monolayer In2S3 in the α-In2Se3 structure, at -2% biaxial strain, uniform polarization reversal at fixed lattice
functional: DFT (PBEsol)
remark: not checked against measurements
switching barrier: 15.94 meV per 5-atom cell